Crystal & System & Theory & Remark & Result \\
\hline
Si-N cleavage reaction in the SiN_x wet etch by aqueous H$_{3}$PO$_{4}$ (model cluster Si(NHSiH$_{3}$)$_{2}$F-NHSiH$_{3}$) & 3 additional explicit water molecules, 1 M etchant, associative mechanism & ωB97M-V/SMD//B3LYP-D4 & this method missed its lab check & electronic energy of the third transition state relative to the separated reactants (Si-N breaks) -49.3 kJ/mol; electronic energy of the product complex relative to the separated reactants -99.1 kJ/mol \\
the aqueous oxidation of the Ge-Ge bond of GeF3-GeH3 (a cluster model of germanium) by H2O2 & 3 further explicit waters, etchant at 1 mol/L, multistep oxidation & ωB97M-V/SMD//B3LYP-D4 & this method missed its lab check; no saddle was found, so a constrained structure stands in for it & electronic energy of the third transition state relative to the separated reactants (Ge-O breaks and H transfer) 1.2 kJ/mol \\
the aqueous cleavage of the Si-C bond of Si(OSiH3)2(OH)-CH3 (a cluster model of a low-k organosilicate) by acid hydrolysis with H3O⁺ & 3 further explicit waters, etchant at 1 mol/L, dissociative path & ωB97M-V/SMD//B3LYP-D4 & this method missed its lab check; no saddle was found, so a constrained structure stands in for it; probably too high, as the hydronium must stay beside the bond & electronic energy of the third transition state relative to the separated reactants (Si-O forms, Si-C breaks and H transfer) 127.1 kJ/mol \\
Ga–P bond oxidation in Ga(OH)$_{2}$(H$_{2}$O)-PH$_{2}$ (GaP cluster model) by aqueous Cl$_{2}$ & microsolvated by 3 additional H2O, c(etchant) = 1 mol/L, oxidation in multiple steps & ωB97M-V/SMD//B3LYP-D4 & this method missed its lab check; the vibrations don't confirm a saddle; includes the metal's uptake of water; the metal may hold too few waters & electronic energy of the third transition state relative to the separated reactants (Ga-Cl forms and P-Cl breaks) -297.8 kJ/mol \\
wet-etch step in which acid hydrolysis with H$_{3}$O⁺(aq) breaks the B-O bond of BF$_{2}$-OSi(OH)$_{3}$ (model cluster for borosilicate glass) & 3 additional explicit water molecules, 1 M etchant, associative mechanism & ωB97M-V/SMD//B3LYP-D4 & this method missed its lab check; no saddle was found, so a constrained structure stands in for it; probably too high, as the hydronium must stay beside the bond & electronic energy of the third transition state relative to the separated reactants (B-O breaks and H transfer) -19.1 kJ/mol \\
aqueous cleavage of the Hf-O bond of Hf(OH)3-OTi(OH)3 (a cluster model of doped or mixed HfO2) by HF with H3O⁺ & explicit solvation by 3 extra waters, 1 molar etchant in preassociated form, bond from metal to entering group formed first & ωB97M-V/SMD//B3LYP-D4 & this method missed its lab check; no saddle was found, so a constrained structure stands in for it; includes the metal's uptake of water; the metal may hold too few waters; forms with a further bridge, which can be much lower, were left out & electronic energy of the third transition state relative to the separated reactants (Hf-O breaks) -143.0 kJ/mol \\